First-principles data

IrCa in No. 221 | DFT (r2SCAN) | shear modulus 36 GPa | Young's modulus 95 GPa
Au7Cu11Si2(001) surface in No. 5 | DFT (r2SCAN) | surface energy 1.19 J/m2
CuAu-ordered Ga0.5Al0.5As in No. 115 | r²SCAN+rVV10 | elongation of the equilibrium shape 1 | flatness of the equilibrium shape 1.01 | share of the equilibrium shape on its main form of face 62 % | mean surface energy of the equilibrium shape 0.93 J/m² | formation energy of a 5 nm particle -0.348 eV per atom | sphericity of the equilibrium shape 0.92
MoBi6O9Cl6 in No. 12 | G0W0 from r²SCAN | computed band gap by G0W0 2.21 eV